Calculated properties

We ran SevenNet-0 (machine-learned potential) on K2NaP (P63/mmc) and found that its bulk modulus is 19 GPa. When WMoIr2Ru4 (Amm2, no. 38) is calculated with PET-OMat-S (machine-learned potential), the bulk modulus is 294 GPa. When FeCo4Pt (F-43m, no. 216) (in the NbCo4Pt lattice) is calculated with MACE-MPA-0 (machine-learned potential), the bulk modulus is 185 GPa. We ran PBEsol on Zn2SSe (P3m1, no. 156) and found that its bulk modulus is 71 GPa.